First-principles data

crystal	symmetry	case	method	remark	result	experiment
Sc8Te3Se9	C2	-	LC-ωPBE	-	calculated E_g^dir 5.655 eV	-
rock salt stannous telluride	No. 225	-	PBEsol+SOC	doubtful: it includes the strain energy of another functional's geometry	formation energy -0.28 eV/atom	formation enthalpy = -61.2 kJ/mol (NaCl structure (B1), 298 K)
monoclinic ordered Sr₀.₅Ca₀.₅S₂	No. 12	-	GW (G0W0 from r2SCAN)	-	calculated energy gap 2.37 eV	-
orthorhombic HgCu₂SiS₂Se₂	No. 42	-	PBEsol+D3	-	mean atomic volume 20.3 Å^3/atom	-
tetragonal Zn₂Au₂Sr	No. 129	-	N12	-	mean atomic volume 21.1 Å^3/atom	-
monoclinic Pd₄CoFe	No. 11	-	r2SCAN	-	average DOS within approximately ±0.4 eV of the Fermi level 0.721 states/eV per atom; spin polarization near E_F -55.39 %; largest single-site spin moment (m_max) 3.480 μB	-
trigonal CuPd₂Pt₃	No. 164	at 3 GPa	PBEsol+DMFT	-	largest paramagnetic-state d-shell local moment at long times 0.103 μB; largest instantaneous d-electron local moment 0.731 μB; quasiparticle mass enhancement 1.071	-
tetragonal RuSrBa₂Se₆	No. 87	-	MACE-MPA-0 (machine-learned potential)	-	lowest q = 0 optical phonon frequency ν_opt (minus sign if imaginary) 25.02 1/cm	-
rhombohedral Be₄Pb₃S₃Te₄	No. 160	-	r2SCAN	-	formation energy -0.45 eV/atom	-
monoclinic Sn₂CoAu₄S₇	No. 5	-	WC	not the ground state; doubtful: it includes the strain energy of another functional's geometry	formation energy -0.04 eV/atom	-
orthorhombic Mo₂W₃Ta₃	No. 71	-2.4% uniaxial strain along [001]	HSE06	-	mean atomic volume 16.3 Å^3/atom	-
TaGeW2Si2	Amm2	at 15 GPa	HSEsol	-	calculated energy gap 0.00 eV	-
triclinic C₆H₂₂Br₄N₂Sn	No. 2	-	r2SCAN+D3(BJ)	-	lowest q = 0 optical phonon frequency ν_opt (minus sign if imaginary) 36.54 1/cm	-
triclinic C₂INO	No. 2	-	r2SCAN+D3(BJ)	-	calculated E_g^dir 2.090 eV	-
monoclinic Co₂ZrHfB₆	No. 12	-	r2SCAN+rVV10	-	average DOS within approximately ±0.4 eV of the Fermi level 0.217 states/eV per atom	-
orthorhombic SrHfS₃ (strontium hafnium sulfide)	No. 63	-	r2SCAN	-	mean atomic volume 23.5 Å^3/atom	-